V_O in amorphous In-Ga-Zn-O (In:Ga:Zn = 1:3:6 at. ratio), 154-atom sample no. 8 | HSE06 (relaxed in HSE06) + transition-state theory with r2SCAN prefactors (remark: a learned potential made the glass; not checked against measurements) | log10 of the Arrhenius prefactor of the diffusivity in cm²/s for charge +2 between 100 and 400 °C: -1.2
Pca2₁ Hf0.5Zr0.5O2 with Mg on 6.25% and Ta on 12.5% of the cation sites, stress-free, one quasi-random Hf13Zr13Ta4Mg2O64 cell, lowest unconstrained path found for polarization reversal in 32 formula units | r2SCAN+rVV10 | transition-state volume per cation: 33.40 Å³ | theoretical bandgap energy (at the transition state): 4.1 eV
hydroxylated m-HfO2(001) at a bridging OH coverage of 7.6 nm⁻², C atom (in C3H8HfN; bonded to 3 H and N) of the adsorbed product of the step O-H* + (O)2Hf(NEtMe)2* → (O)3Hf(NEtMe)* + HNEtMe (earlier: Hf(NEtMe)4 binds at O-H and loses NEtMe as HNEtMe, then the grafted group loses NEtMe as HNEtMe to another O-H), coverage 0.95 per nm² | r2SCAN on r2SCAN+rVV10 geometries (remark: the product may have lower forms) | Bader atomic charge q(C) in the electronic ground state: 0.41 e | final-state Bader charge of C, including the core-hole charge: -0.73 e | core-hole-induced increase in the adsorbate's Bader electron count (overestimates CT): 0.17
ScAl3 [Pm-3m], L12 structure, in biaxial tension in (111), equal strains in the plane, free along its normal | r2SCAN | lowest phonon frequency at 8% biaxial strain (small-supercell wavevectors, translational modes excluded, negative if imaginary): 2.79 THz | lowest phonon frequency at 10% biaxial strain (small-supercell wavevectors, translational modes excluded, negative if imaginary): 1.51 THz